bare TiN(100), tricarbonyl(trimethylenemethane)ruthenium adsorbed on a full inhibitor layer of benzotriazole (bound by benzotriazole → C6H4N3* + ½ H2; 5.0 per nm²), 1.78 nm² cell; rev-vdW-DF2//r²SCAN+rVV10 (remark: not checked against measurements); molecular adsorption energy (negative if bound) -0.31 eV
amorphous TiO₂ with 4.1×10¹⁴ OH/cm², tricarbonyl(1,3-cyclohexadiene)ruthenium adsorbed, surface cell area 1.46 nm²; rev-vdW-DF2//r²SCAN+rVV10 (remark: not checked against measurements; one patch of a glass that a learned potential made); molecular adsorption energy (negative if bound) -0.81 eV
hydroxylated monoclinic-phase ZrO₂ (1̄11), bridging OH site density 4.5 per nm², reaction O-H* + ZrCp(NMe2)3 → O-Zr(C5H5)(NMe2)2* + HNMe2 (first ligand exchange), 1.33 nm² supercell; ωB97M-V//r²SCAN+rVV10 (remark: not checked against measurements; a more strongly bound state lies off this path); adsorption energy before reaction (negative if bound) -1.57 eV
Cu(111) (clean surface), reaction Ru(tmm)(CO)3 → Ru(tmm)(CO)2* + CO* (Ru(tmm)(CO)3 = tricarbonyl(trimethylenemethane)ruthenium) at a full inhibitor layer of 1-octanethiol (bound by OctSH → C8H17S* + ½ H2; 6.1 per nm²), less one molecule per cell,, surface cell area 1.48 nm²; r²SCAN+rVV10 (remark: an unconfirmed saddle; the inhibitors move aside, over an unknown barrier); reacting Ru-C distance at the transition state 3.08 Å; reacting Ru-Cu distance at the transition state 2.93 Å; reacting C-Cu distance at the transition state 1.89 Å